DD-RSH-CAM run on sphalerite-type CdTe, silicon interstitial (Si_i) (remark: the guest may have taken a host atom's site) finished: distance between Si and its nearest neighbor Te in the +4 charge state = 2.53 Å